DFT results

## clean NiAl(110), surface Ni atom (bonded to 6 Al and 4 Ni, and to Si of the adsorbate; 0.1 Å below the adsorbate-free surface's top heavy atom) beside reacted SiCl4 (split into Cl3Si (on Al and Ni) and Cl (on Al and Ni)), coverage = 1.08/nm2
RPBE ΔSCF on r2SCAN+rVV10 geometries results
remark: its lab check passed, but had no case like this; other products may be lower
Ni 2p3/2 core-level binding energy relative to E<sub>F</sub> (calibrated against one experimental peak): 853.48 eV
Ni 2p3/2 binding energy shift relative to the substrate peak: 0.60 eV

## bare Pnma-NiSi(010) (shortest cell edge along b), surface Ni atom (bonded to H and 4 Si, and to B of the adsorbate; 0.3 Å above the adsorbate-free surface's top heavy atom; one of 2 alike) beside intact adsorbed B2H6, coverage = 0.89/nm2
r2SCAN ΔSCF on r2SCAN+rVV10 geometries results
remark: its lab check passed, but had no case like this; the thin slab distorts; the surface is metastable, as it has a lower form; its calibration, in a metal, may not carry over; at best metastable, as a reacted form is lower; a bond of the surface opens
Ni 2p3/2 core-level binding energy relative to E<sub>F</sub> (calibrated against one experimental peak): 852.99 eV